First-principles data

compound & space group & expt. & functional & result \\
\hline
spinel LiMn$_{2}$O$_{4}$ & - & density 4.31 g/cm³ & GGA-PBE & calculated density 4.19 g/cm3; atomisation energy per atom 4.92 eV/atom \\
NdMn2Ge2 & I4/mmm & - & r²SCAN & calculated density 6.98 g/cm3; energy above the convex hull of competing phases -132 meV/atom; electronic DOS g(E$_{F}$) 0.45 per eV per atom \\
AgPd$_{2}$SnSe$_{4}$ & R$\bar{3}$m, No. 166 & - & r²SCAN & calculated density 7.65 g/cm3; atomisation energy per atom 3.30 eV/atom; electronic DOS g(E$_{F}$) 0.52 per eV per atom \\
NaBaW$_{2}$O$_{6}$ & P4/mmm, No. 123 & - & r²SCAN & calculated density 8.31 g/cm3; energy above the convex hull of competing phases 107 meV/atom; atomisation energy per atom 6.05 eV/atom; electronic DOS g(E$_{F}$) 0.23 per eV per atom \\
SrMo$_{2}$O$_{7}$ & Pccm, No. 49 & - & r²SCAN & calculated density 3.40 g/cm3; atomisation energy per atom 5.72 eV/atom \\
Be$_{3}$PN & I2$_{1}$2$_{1}$2$_{1}$, No. 24 & - & r²SCAN & calculated density 2.51 g/cm3; atomisation energy per atom 4.47 eV/atom \\
AcMn$_{2}$Ge$_{2}$ & I4/mmm, No. 139 & - & r²SCAN & calculated density 7.62 g/cm3; energy above the convex hull of competing phases -158 meV/atom; atomisation energy per atom 4.16 eV/atom; electronic DOS g(E$_{F}$) 0.29 per eV per atom \\
CsKCoO$_{3}$ & P2$_{1}$/m, No. 11 & - & r2SCAN+U & calculated density 3.85 g/cm3; energy above the convex hull of competing phases 25 meV/atom \\